{"formula": "MgO", "sg": "Fm3̄m", "case": "complex of a N-on-O substitution and a N-on-O substitution, charge +1, spin 1/2, about D2h symmetry", "xc": "HSE06", "remark": "this charge is never the stable one", "spin population summed over all Mg atoms [electrons]": 0.10, "spin population summed over all N atoms [electrons]": 0.85, "spin population summed over all O atoms [electrons]": 0.05}